{"compound": "RhPd2Ag", "space_group": "R-3m", "method": "r²SCAN with spin–orbit coupling", "magnetocrystalline anisotropy energy per unit volume [MJ/m³]": 4.32, "magnetocrystalline anisotropy (MCA) [meV per magnetic atom]": 1.6, "anisotropy field Ba [T]": 30, "magnetic hardness parameter κ": 6.48, "upper limit of the energy product [kJ/m³]": 26, "spin magnetization μ₀M [T]": 0.36}